Simulation summary

Within HSE06 (relaxed in HSE06), an interstitial O₂ molecule in 4:1:1 amorphous In-Ga-Zn oxide (ratio In:Ga:Zn) (at a site beside a void where it rests at charge 0 as a triplet O2 molecule, with O bonded to no metal, and O bonded to no metal) (remark: a learned potential made the glass; not checked against measurements, and a related check on crystals missed; one site in one model) is found to have an Ec − ε(0/2−) of 0.57 eV, an Ec − ε(0/−) of 0.44 eV and an Ec − ε(−/2−) of 0.69 eV.
The reaction N-H* + SiH(NMe2)3 → N-SiH(NMe2)2* + HNMe2 (first ligand exchange) on β-Si₃N₄(0001) terminated with 6.0 NH₂ and 6.0 NH groups per nm² (1.50 nm² cell) was studied in transition-state theory on rev-vdW-DF2//r2SCAN+rVV10 (remark: r2SCAN+rVV10 missed its lab check on barriers), where its common logarithm of the rate constant in s⁻¹ for the adsorbed reactant to cross the barrier at 100 °C equals -5.9, its common logarithm of the rate constant in s⁻¹ for the adsorbed reactant to cross the barrier at 200 °C equals -2.0, its common logarithm of the rate constant in s⁻¹ for the adsorbed reactant to cross the barrier at 300 °C equals 0.5 and its common logarithm of the rate constant in s⁻¹ for the adsorbed reactant to cross the barrier at 400 °C equals 2.3.
the bcc W(110) / Pd3Si-terminated Fe2P-type Pd2Si(0001) junction (listed from the bottom up, matched at 21:4 surface cells, strained by up to 1.9%, each crystal's close-packed rows turned from the last one's by 14°) was studied in PBEsol + Landauer transport (remark: the same calculation in r2SCAN missed its lab check on sharp joins of pure metals; an idealized interface; may not be converged), where its specific resistance equals 3.06 fΩ m², its mean electron reflection probability for incidence from the lower W equals 76.0 %, its average reflection probability of electrons arriving from the overlying Pd₂Si equals 55.3 % and its Landauer conductance per unit cross-sectional area equals 0.2144 ×10¹⁵ S/m².
Within r2SCAN ΔSCF on r2SCAN+rVV10 geometries, an O atom (bonded to N) of intact adsorbed N2O on clean amorphous InGaZnO₄ surface (coverage 0.86 per nm²) (remark: its lab check passed, but had no case like this; one small patch, and a learned potential made the glass) is found to have a ΔBE_initial(O 1s) vs. substrate peak of 4.05 eV.
Within PBEsol ΔSCF on r2SCAN+rVV10 geometries, a Cl atom (in Cl2Ta; bonded to Ta) of the adsorbed product of the step O-H* + (O)2TaCl3* → (O)3TaCl2* + HCl (earlier: TaCl5 binds at O-H and loses Cl as HCl, then the grafted group loses Cl as HCl to another O-H) on amorphous SiO₂ surface at a coverage of 4.1 OH per nm² (coverage 0.69 per nm²) (remark: its lab check passed, but had no case like this; one small patch, and a learned potential made the glass; the surface is metastable, as it has a lower form; the product may have lower forms) is found to have a BE(Cl 2p3/2) relative to E_vac of the surface prior to adsorption (single-line experimental calibration) of 205.71 eV.
Al dissolved in orthorhombic Mo₂C (Pbcn, orthorhombic) (rich limits set by the pure elements or spontaneous vacancies, ignoring other compounds) was studied in RPBE on r2SCAN geometries (remark: the same calculation in r2SCAN missed its lab check), where its equilibrium Ea for Mo-vacancy-assisted diffusion from the ground-state site, Mo-rich equals 4.94 eV and its equilibrium activation energy Q for diffusion via Mo vacancies in the C-rich limit, measured from its lowest-energy site equals 4.67 eV.
SiClN(C(CH₃)(NCH(CH₃)₂))(CH(CH₃)₂)* decomposition to SiCl* and iPr-amd* on NiSi(111) with Ni/Si termination (iPr-amd: N,N'-diisopropylacetamidinate) was studied in rev-vdW-DF2, where its breaking N-Si bond distance at the TS equals 2.59 angstrom, its TS imaginary mode frequency with a frozen slab (absolute value) equals 59 1/cm, its net QTAIM charge on the adsorbate in the transition state equals -0.66 e and its change in forward activation energy on including zero-point energy equals -0.03 eV.
cyclo-CH₂CH₂CH₂CH₂CH₂CH_ads at the Rh(211) surface was studied in rev-vdW-DF2 (remark: this method missed its lab check), where its E_f (vs. CH₄(g), H₂(g)) equals 3.41 eV.